We ran r2SCAN shifted to the HSE06 gap + SOC on monoclinic C2H8BiGeNS4 (space group P2_1, no. 4) and found that its computed onset above band gap is 0.10 eV, its onset of direct absorption at 10 per μm is 2.75 eV, its direct absorption at 589 nm is 0.00 per μm and its efficiency of an ideal solar cell 0.5 μm thick by direct absorption is 11.3 %.